{"formula": "VMo2Cr", "sg": "P-3m1", "xc": "r²SCAN", "net magnetization [μB per atom]": 0.1}